Simulation summary

* bare Cu(111), ordered monolayer of the phosphonic acid C6H6F9O3P (R-PO(OH)2 → RPO3H* + ½ H2, R = 1H,1H,2H,2H-perfluorohexyl), 3.64 molecules per nm², 2 per cell: rev-vdW-DF2 (remark: this kind of calculation missed its lab check; such tilts were far too large) avg. tail tilt vs. surface normal 30.5 degrees
* bare (0001) surface of α-Al2O3, ordered monolayer of the carboxylic acid C9H18O2 (R-COOH → RCOO* + H*, R = octyl, H* on a surface anion), surface density 3.41 molecules per nm², 2 in each cell: rev-vdW-DF2 (remark: this kind of calculation missed its lab check; such tilts were far too large) avg. tail tilt vs. surface normal 54 degrees